DFT results

According to r2SCAN+rVV10, one N₂ molecule on suspended single-layer 1H-WS₂ containing an S divacancy made of one vacancy per face, as close together as possible (dissociative chemisorption state) (remark: one such state, which may not be the lowest) has a total magnetization of 0.00 Bohr magnetons.
According to HSE06-D3(BJ) on r2SCAN+rVV10 geometries, one He atom on free-standing graphene with a trivacancy (in the physisorbed state) has a total magnetization of 1 Bohr magnetons.